Simulation summary

[r²SCAN+rVV10] rock salt AlN with Sc on 41.7% of the cation sites, stress-free, one quasi-random Al28Sc20N48 cell: volume per cation site = 19.23 Å^3